First-principles data

According to SCAN+rVV10, CoSr$_2$I$_6$ in C2/m has a net magnetic moment μ of 0.33 μ_B/atom.